{"formula": "In₅PAs₄", "sg": "No. 139", "xc": "r2SCAN meta-GGA", "atomic volume [Å3/atom]": 22.5}
{"formula": "CSe2", "sg": "P42/mnm", "case": "at 4.5 GPa", "xc": "HSEsol", "calculated band-gap energy [eV]": 1.66}
{"formula": "Ga₅Al₃N₅As₃", "sg": "No. 6", "xc": "r2SCAN meta-GGA", "average distance from the N site to its 4 nearest neighbors [Å]": 1.930}
{"formula": "vanadium disulfide", "sg": "No. 205", "case": "noncoplanar tetrahedral spin state", "xc": "LDA+U", "magnetic moment per atom [μ_B/atom]": 0.00}
{"formula": "CH₃N₃O₂Se", "sg": "No. 2", "xc": "r2SCAN+D3(BJ)-ATM", "wavenumber of the lowest-lying optical phonon at the Brillouin zone centre (negative if imaginary) [cm⁻¹]": 48.46, "mean electronic dielectric constant ε_∞": 2.692, "polarization-averaged long-wavelength refractive index": 1.641}
{"formula": "Sc₃GeN₂", "sg": "No. 194", "case": "at p = 3 GPa", "xc": "DFT (PBEsol)", "atomic volume [Å3/atom]": 13.5}
{"formula": "Ni₃O₈", "sg": "No. 148", "xc": "MACE-MPA-0 (machine-learned potential)", "G_Hill [GPa]": 80.97, "Hill Young's modulus E_H [GPa]": 200.6, "second-order elastic constant C11 [GPa]": 260.9, "second-order elastic constant C12 [GPa]": 97.30, "second-order elastic constant C13 [GPa]": 57.64, "second-order elastic constant C33 [GPa]": 215.9}
{"formula": "ZrRu₆Si₅", "sg": "No. 65", "xc": "HSE06 hybrid DFT", "N(E) within ~0.4 eV of E_F [states/eV per atom]": 0.120}
{"formula": "Co₅Ir₂", "sg": "No. 12", "xc": "DFT (PBEsol)", "E_f [eV per atom]": 0.04}
{"formula": "AsAl₃N₃Sb", "sg": "No. 8", "xc": "r2SCAN meta-GGA", "N(E) within ~0.2 eV of E_F [states/eV per atom]": 0.050}
{"formula": "Sc₄Au₃Cu", "sg": "No. 123", "xc": "MACE-MPA-0 (machine-learned potential)", "remark": "without LO-TO splitting", "maximum zone-center phonon frequency (no LO-TO splitting) [cm⁻¹]": 197}
{"formula": "Co₄Al₃Ge", "sg": "No. 123", "case": "at p = 10 GPa", "xc": "r2SCAN meta-GGA", "atomic volume [Å3/atom]": 10.9}
{"formula": "Sc₂ZrAs₃", "sg": "No. 139", "xc": "SCAN+rVV10", "N(E) within ~0.2 eV of E_F [states/eV per atom]": 0.276}
{"formula": "Al₅Ga₂P₆As", "sg": "No. 160", "case": "at p = 2 GPa", "xc": "DFT (PBEsol)", "conduction-band effective mass [m_0]": 0.33}
{"formula": "La₃Ru₂NiSn₃", "sg": "No. 189", "xc": "DFT (PBEsol)", "remark": "doubtful: the cell is unstable against strain in DFT", "second-order elastic constant C44 [GPa]": 49.36, "Hill-averaged Poisson ratio": 0.422}
{"formula": "LuPt₂Al₂", "sg": "No. 129", "xc": "SG4", "atomic volume [Å3/atom]": 17.5}
{"formula": "WNbS₄", "sg": "No. 187", "xc": "DFT-LDA", "E_f [eV per atom]": -1.14}
{"formula": "CuGa₂SbSe₂", "sg": "No. 119", "xc": "HSE06 hybrid DFT", "calculated band-gap energy [eV]": 0.30}
{"formula": "Ti₄WCo", "sg": "No. 65", "xc": "EAM (force field)", "G_Hill [GPa]": 44.37, "Hill Young's modulus E_H [GPa]": 120.7, "Hill-averaged Poisson ratio": 0.359, "polycrystalline longitudinal sound velocity [km s⁻¹]": 5.261, "speed of sound (shear waves, polycrystal) [km s⁻¹]": 2.464, "elastic Debye temperature θ_D [K]": 324.8}
{"formula": "C16H20S2", "sg": "P-1", "case": "at 1 GPa", "xc": "HSE06+D3(BJ)", "calculated band-gap energy [eV]": 3.29}
{"formula": "C₁₆H₆N₄O₄", "sg": "No. 4", "case": "at p = 4.5 GPa", "xc": "PBE0", "calculated band-gap energy [eV]": 2.37}
{"formula": "LiIn₃P₂Te₂", "sg": "No. 115", "xc": "DFT-LDA", "second-order elastic constant C13 [GPa]": 33.64, "second-order elastic constant C33 [GPa]": 56.76, "second-order elastic constant C44 [GPa]": 13.24, "Hill-averaged Poisson ratio": 0.337, "polycrystalline longitudinal sound velocity [km s⁻¹]": 3.655, "speed of sound (shear waves, polycrystal) [km s⁻¹]": 1.813}
{"formula": "TiNb₅Co₄Ni₂", "sg": "No. 44", "xc": "DFT (PBEsol)", "E_f [eV per atom]": -0.20}
{"formula": "MnAs₂O₆", "sg": "No. 162", "case": "parallel spins", "xc": "LDA (VWN)+U", "maximum site-projected spin moment [μ_B]": 4.552}